formula; space group; case; functional; result
Ni3Sb; Pmmn, orthorhombic; +1% [001] uniaxial strain; PBE; "maximum first-shell Ni–neighbour separation r_max 2.705 Å; mean lateral strain ε_lat -0.345 %"
Co3NiSi8; Cmmm, orthorhombic; -; PBEsol; maximum first-shell Ni–neighbour separation r_max 2.332 Å
Ni2InSb; Pmn2_1, orthorhombic; +1.5% [010] uniaxial strain; PBE; maximum first-shell Ni–neighbour separation r_max 2.996 Å
Ni3Fe; Pmmn, orthorhombic; -; PBE; maximum first-shell Ni–neighbour separation r_max 2.532 Å
LaNiGa2; Cmmm, orthorhombic; biaxial ε∥ = +0.75%, (001) plane; LDA; "maximum first-shell Ni–neighbour separation r_max 2.493 Å; lattice strain Δd/d0 of the (001) planes -0.650 %"
TiPt2NiSi4; Pm, monoclinic; biaxial ε∥ = +2.4%, (010) plane; PBE; "maximum first-shell Ni–neighbour separation r_max 2.975 Å; lattice strain Δd/d0 of the (010) planes -3.634 %"
Ni2Cu5; C2/m, monoclinic; biaxial ε∥ = -2%, (001) plane; PBE; "maximum first-shell Ni–neighbour separation r_max 2.591 Å; lattice strain Δd/d0 of the (001) planes 2.209 %"
FeB-type YNi; -; -; PBEsol; maximum first-shell Ni–neighbour separation r_max 2.480 Å
ZrTiNi2Si4; Pm; +1.5% biaxial strain in the (010) plane; LDA; "maximum first-shell Ni–neighbour separation r_max 2.620 Å; lattice strain Δd/d0 of the (010) planes -1.170 %"
CoNiSi2; P21; -1.2% uniaxial strain along [100]; PBEsol; "maximum first-shell Ni–neighbour separation r_max 2.741 Å; mean lateral strain ε_lat 0.393 %"
CoNiGeSi; P2_1/m, monoclinic; biaxial ε∥ = +2%, (010) plane; PBEsol; "maximum first-shell Ni–neighbour separation r_max 2.810 Å; lattice strain Δd/d0 of the (010) planes -3.320 %"
B31 NiSi; -; +2.4% [001] uniaxial strain; PBE; "maximum first-shell Ni–neighbour separation r_max 2.741 Å; mean lateral strain ε_lat -0.789 %"